r2SCAN run on VSi₂ in #180, F trapped at a vacancy of Si, F coordinated by 2 V and 4 Si finished: vibrational energy ħω of F in the fixed host (lowest of three modes) = 30 meV, vibrational energy ħω of F in the fixed host (middle of three modes) = 36 meV, vibrational energy ħω of F in the fixed host (highest of three modes) = 39 meV